DFT results

We ran RPBE on a Ga DB backed by three N atoms near the GaN(0001)/HfO2 interface (0.7 Å into the GaN from interface 1, the Ga face, (0001), of GaN against HfO2, total charge 0, reaction: Ga• + H2 → Ga-H + H) (remark: one path at one site in one model; the end was held apart, and is no minimum; the released atom ends up bonded, not free; not checked against measurements) and found that its reaction energy, ΔE is 0.98 eV.

When a parallel-plate capacitor of wurtzite-type AlN(0001) with both Pd(111) plates grounded (8 cation planes thick, fcc Pd strained to fit the film, abrupt single-domain model, at the interface that the polarization points away from) is calculated with r2SCAN+rVV10 (remark: not checked against measurements), the area-normalised count of contacts from film nitrogen to electrode palladium is 12.0 per nm², the d_min(N_film–Pd_electrode) is 2.13 Å, the interatomic distance averaged over N(film)···Pd(electrode) contacts is 2.14 Å, the area-normalised count of contacts from film aluminum to electrode palladium is 28.0 per nm², the d_min(Al_film–Pd_electrode) is 2.71 Å and the interatomic distance averaged over Al(film)···Pd(electrode) contacts is 2.95 Å.

We ran r2SCAN + T-matrix and Boltzmann transport on La on B's site in zinc-blende BP (F-43m) (neutral, La relaxed off the site) (remark: this method missed its lab check; rough, as an atom is too loosely held to be harmonic) and found that its defect concentration at which κ_latt(300 K) is 10% below its defect-free value is 1.3e+18 per cm³ and its defect concentration at which κ_latt(300 K) is 50% below its defect-free value is 1.8e+19 per cm³.

When O2 on rutile TiO2(110) with a chlorinated surface of 2.6 terminal and 2.6 bridging Cl per nm² (undissociated, 0.87 molecules/nm²) is calculated with HSE06-D3//r2SCAN+rVV10 (remark: not checked against measurements; depends on the slab's thickness), the adsorption energy (negative if bound) is -0.17 eV.

When an O atom (bonded to 1 Ga and 3 Zn; 3.18 Å from the defect) at an O vacancy holding one H (charge +1; as H on metal; the missing O was bonded to 1 Ga and 3 Zn; nearest metals Ga at 1.7 Å, Zn at 2.1 Å, Zn at 2.4 Å, Zn at 2.8 Å and Zn at 3.3 Å) in amorphous oxide with a metal composition of In:Ga:Zn = 1:3:6 is calculated with DFT (r2SCAN) (remark: not checked against measurements; a learned potential made the glass; without the cell's charged background, about 0.2 eV higher per unit of positive charge; with the core hole its sign may differ), the initial-state O 1s binding energy relative to the average for oxygen in the defect-free film is 0.40 eV and the ΔEB(O 1s, initial state) with respect to the same site in the defect-free cell is 0.26 eV.

When Cl substituting for Ru at the Σ5 (310)[001] symmetric tilt grain boundary in CsCl-type RuAl (1.18 solute atoms per nm²) is calculated with r2SCAN + Landauer transport (remark: this method missed its lab check on pure metals' clean boundaries; may not be converged), the increase in resistance-area product over the clean boundary is -0.19 fΩ m², the specific resistance is 2.19 fΩ m², the mean electron reflectivity is 74.1 % and the specific Landauer conductance (per unit area) is 0.3385 ×10¹⁵ S/m².

We ran RPBE//rev-vdW-DF2 on the decomposition of surface-bound CHCHCHCHCHCH to surface-bound CHCHCHCHCHC and hydrogen adatom on Ni(111) (remark: not checked against measurements) and found that its reaction energy with each species adsorbed separately is 0.03 eV.

When tricarbonyl(trimethylenemethane)ruthenium adsorbed on a full inhibitor layer of acetic acid (bound by AcOH + OH* → C2H3O2* + H2O; 6.7 per nm²), less one molecule per cell, on amorphous HfO2 with 6.7 OH per nm² (1.19 nm² cell) is calculated with ωB97M-V//r2SCAN+rVV10 (remark: not checked against measurements; one patch of a glass that a learned potential made), the molecular adsorption energy (negative if bound) is -0.56 eV.

When decohesion between adjacent (001) planes in tetragonal Al3V (I4/mmm, tetragonal) (D022 structure, cut between atomic planes 2.06 Å apart, with Al outermost on one side and V and Al on the other) is calculated with DFT (r2SCAN) (remark: r2SCAN probably overstates the clean faces' magnetism), the maximum atomic moment m_max at a rigid cleavage opening of 0.45 Å is 0.46 Bohr magnetons, the maximum atomic moment m_max at a rigid cleavage opening of 0.6 Å is 0.62 Bohr magnetons, the maximum atomic moment m_max at a rigid cleavage opening of 0.64 Å is 0.66 Bohr magnetons, the maximum atomic moment m_max at a rigid cleavage opening of 0.8 Å is 0.80 Bohr magnetons, the maximum atomic moment m_max at a rigid cleavage opening of 1.05 Å is 1.02 Bohr magnetons and the maximum atomic moment m_max at a rigid cleavage opening of 1.4 Å is 1.21 Bohr magnetons.

When a Ga DB backed by three N atoms near the Al0.25Ga0.75N(0001)/Al2O3 interface (0.9 Å into the Al0.25Ga0.75N from interface 1, the Ga face, (0001), of Al0.25Ga0.75N against Al2O3, total charge 0, reaction: Ga-H + HF → Ga-F + H2) is calculated with RPBE + transition-state theory with a kT/h prefactor (remark: one path at one site in one model; an end point may not be fully relaxed; not checked against measurements), the log10(kf/s⁻¹) with zero-point energy correction at 125 °C is 10.3 and the log10(kf/s⁻¹) with zero-point energy correction at 400 °C is 11.6.

When GaMe3 adsorbed on fluorinated bixbyite In2O3(111), with 10.1 F per nm² (coverage 0.56 per nm², reacted: split into GaC2H6 (on F) and CH3 (on In), 1 Ga-C bond opened) is calculated with r2SCAN+rVV10 (remark: not checked against measurements; one of several forms of this termination; other products may be lower), the reactive chemisorption energy, gas-phase reference (negative = exothermic) is -2.47 eV.

We ran DFT (r2SCAN) on an O atom (bonded to 1 In, 1 Ga and 1 Zn; 3.21 Å from the defect) at an O vacancy (charge 0; the missing O was bonded to 3 In; nearest metals In at 1.7 Å, In at 1.8 Å, In at 2.1 Å, Zn at 3.1 Å and In at 3.2 Å) in amorphous InGaZnO4 (remark: not checked against measurements; a learned potential made the glass; with the core hole its sign may differ) and found that its initial-state O 1s binding energy relative to the average for oxygen in the defect-free film is -0.20 eV and its ΔEB(O 1s, initial state) with respect to the same site in the defect-free cell is -0.20 eV.